Crystal, Symmetry, System, Functional, Remark, Result
rhombohedral AlGaP2, R3m, (0001)-plane biaxial strain: +1.2%, PET-OMAD-S (machine-learned potential), -, total energy per atom referenced to zero strain 3.154 meV per atom; mean in-plane stress σ_∥ (positive = tensile) 2.048 GPa
monoclinic HfMgO7Si2, C2, uniaxial strain ε = -3% along [010], GGA-PBE, -, total energy per atom referenced to zero strain 5.644 meV per atom; applied uniaxial stress (σ > 0 for tension) -4.927 GPa
monoclinic AgLiSe, P21, "biaxially strained by +1.5% in the (001) plane, cell otherwise fixed", GGA-PBEsol, -, total energy per atom referenced to zero strain 2.226 meV per atom; mean in-plane stress σ_∥ (positive = tensile) 1.410 GPa
Ti2TaAl3, Pmmm, +2% biaxial strain in the (100) plane, EAM (force field), doubtful: it relaxed to a cell whose proportions differ from the given one's by over 8%, total energy per atom referenced to zero strain 6.974 meV per atom; mean in-plane stress σ_∥ (positive = tensile) 3.026 GPa
hexagonal AuCs6CuO2, P-6m2, (0001)-plane biaxial strain: -1%, MACE-MPA-0 (machine-learned potential), -, total energy per atom referenced to zero strain 0.682 meV per atom; mean in-plane stress σ_∥ (positive = tensile) -0.285 GPa
orthorhombic CdPb3Te4, Imma, (100)-plane biaxial strain: -2.4%, GGA-PBEsol, -, total energy per atom referenced to zero strain 16.82 meV per atom; mean in-plane stress σ_∥ (positive = tensile) -3.695 GPa
zincblende gallium mononitride, -, (110)-plane biaxial strain: +2%, PET-OMAD-S (machine-learned potential), -, total energy per atom referenced to zero strain 10.51 meV per atom; mean in-plane stress σ_∥ (positive = tensile) 7.250 GPa
trigonal As2Mg4O9, P-3c1, (0001)-plane biaxial strain: -3.6%, PBE+D4, doubtful: it includes the strain energy of another functional's geometry, total energy per atom referenced to zero strain 20.74 meV per atom
orthorhombic AlIn2P2Sb, Imm2, (100)-plane biaxial strain: +0.75%, GGA-PBE, -, total energy per atom referenced to zero strain 1.050 meV per atom; mean in-plane stress σ_∥ (positive = tensile) 0.843 GPa
TiWO5, Amm2, +1.2% biaxial strain in the (001) plane, PET-OMAD-S (machine-learned potential), -, total energy per atom referenced to zero strain 5.880 meV per atom; mean in-plane stress σ_∥ (positive = tensile) 5.902 GPa
SiS2-type beryllium dibromide, -, uniaxial strain ε = -3.6% along [001], PET-OMat-S+D3(BJ) (machine-learned potential), -, total energy per atom referenced to zero strain 4.849 meV per atom; applied uniaxial stress (σ > 0 for tension) -1.627 GPa
Ba2SnTiO6, P4/mmm, -3% biaxial strain in the (110) plane, SevenNet-0 (machine-learned potential), -, total energy per atom referenced to zero strain 24.91 meV per atom; mean in-plane stress σ_∥ (positive = tensile) -10.14 GPa
trigonal SSeSn, P3m1, uniaxial strain ε = -1.2% along [1-100], PBE+D3(BJ), -, total energy per atom referenced to zero strain 1.124 meV per atom; applied uniaxial stress (σ > 0 for tension) -1.231 GPa
MnP-type platinum monogermanide, Pnma, "biaxially strained by -3.6% in the (001) plane, cell otherwise fixed", MACE-MPA-0 (machine-learned potential), -, total energy per atom referenced to zero strain 52.50 meV per atom; mean in-plane stress σ_∥ (positive = tensile) -15.77 GPa
monoclinic Al2As5Ga4P, Cm, (100)-plane biaxial strain: +3%, PW91, -, total energy per atom referenced to zero strain 18.69 meV per atom; mean in-plane stress σ_∥ (positive = tensile) 4.077 GPa
MnTe, Fm-3m, +1% biaxial strain in the (111) plane, r²SCAN, not the ground state; doubtful: it includes the strain energy of another functional's geometry, total energy per atom referenced to zero strain -11.70 meV per atom
Si7Ge3Sn4, R3m, "+3% biaxial strain in the (10-10) plane, other dimensions held", PET-OMAD-S (machine-learned potential), -, total energy per atom referenced to zero strain 19.23 meV per atom; mean in-plane stress σ_∥ (positive = tensile) 3.996 GPa
TaSiC2, P3m1, "-4.5% uniaxial strain along [11-20], other dimensions held", LDA, doubtful, total energy per atom referenced to zero strain 31.84 meV per atom
orthorhombic BaCaO6Ti2, Imm2, uniaxial strain ε = -1% along [100], SevenNet-0 (machine-learned potential), -, total energy per atom referenced to zero strain 0.748 meV per atom; applied uniaxial stress (σ > 0 for tension) -1.882 GPa
rhombohedral Li2NbO6Ta, R-3, uniaxial strain ε = +2% along [11-20], GGA-PBEsol, -, total energy per atom referenced to zero strain 2.662 meV per atom; applied uniaxial stress (σ > 0 for tension) 4.353 GPa
monoclinic PtS4Zr, P2/m, uniaxial strain ε = -1.2% along [010], MACE-MPA-0+D3(BJ) (machine-learned potential), -, total energy per atom referenced to zero strain 1.273 meV per atom; applied uniaxial stress (σ > 0 for tension) -1.665 GPa
hexagonal Br2PPb2Rb, P-6m2, "biaxially strained by +2% in the (0001) plane, cell otherwise fixed", PET-MAD-S 1.6 (machine-learned potential), -, total energy per atom referenced to zero strain 5.001 meV per atom; mean in-plane stress σ_∥ (positive = tensile) 1.191 GPa
EuOs4Sb12, Im-3, +3% uniaxial strain along [111], CHGNet 0.3.0 (machine-learned potential), -, total energy per atom referenced to zero strain -0.233 meV per atom; applied uniaxial stress (σ > 0 for tension) -0.175 GPa
monoclinic O5TaV, C2/m, (001)-plane biaxial strain: +1%, PET-OMat-S (machine-learned potential), -, total energy per atom referenced to zero strain 1.668 meV per atom; mean in-plane stress σ_∥ (positive = tensile) 1.648 GPa